Simulation summary

Task: estimate the r2SCAN+rVV10 result for an unsupported (001) nanosheet of 6 cation layers taken from the Pbcn polymorph of SnO<sub>2</sub> (isostructural with α-PbO<sub>2</sub>) (2×1 slab with HF adsorbed on both sides, 3 per 54 Å² on each, indexed to a 4.7 × 5.7 × 5.2 Å cell) (remark: not checked against measurements).
Answer: surface stress along the 9.45 Å cell edge (tensile positive) 0.76 N/m, surface stress perpendicular to the 9.45 Å cell edge (tensile positive) 0.49 N/m and shear surface stress along the 9.45 Å cell edge (absolute value) 0.00 N/m